Computed values

| Formula | Symmetry | Method | Result |
|---|---|---|---|
| Sc6AlB10S2(0001) | No. 187 | r2SCAN | specific surface energy 1.65 J/m^2 |
| Na4Pd2O | No. 129 | r2SCAN | mass per unit volume 4.72 g cm⁻³; energy above the convex hull of competing phases 85 meV atom⁻¹; E_coh 2.77 eV per atom; DOS at the Fermi level 0.18 per eV per atom |
| BaBe(CN2)2 | No. 62 | r²SCAN+rVV10 | magnetic moment per atom 0.00 μB per atom |
| KBa3Sn5SbO16 | No. 11 | r2SCAN | mass per unit volume 5.63 g cm⁻³; energy above the convex hull of competing phases 50 meV atom⁻¹; E_coh 4.89 eV per atom |
| CdZnO2(010) | No. 26 | r2SCAN | specific surface energy 1.03 J/m^2 |
| Ba3Cu2Sn2Se8 | Fdd2 | HSE06 | calculated bandgap energy 2.15 eV |
| YAlSi | P-6m2 | r2SCAN | mass per unit volume 3.97 g cm⁻³; energy above the convex hull of competing phases 7 meV atom⁻¹; E_coh 4.79 eV per atom; DOS at the Fermi level 0.12 per eV per atom |
| MgTiAs2O6 | No. 156 | r2SCAN | formation enthalpy -2.16 eV per atom |
| Na6LiSc14As7S14 | No. 147 | G0W0@r²SCAN, with spin-orbit coupling where it matters, at 300 K | m*_DOS (electrons, G0W0) 1.25 m_0 |
| AgCd7Ga27Al5N32 | P3m1 | r2SCAN | formation enthalpy -0.69 eV per atom |
| zinc-blende magnesium monosulfide | - | r2SCAN | calculated bandgap energy 4.15 eV |
| beryllium diphosphide | No. 15 | HSE06 | mean atomic volume 15.7 Å³/atom |